DFT results

monoclinic RuCu2BiO6 [C2/c] by r2SCAN → site-resolved magnetic moment (Cu) -0.47 μ_B, site-resolved magnetic moment (Ru) 1.31 μ_B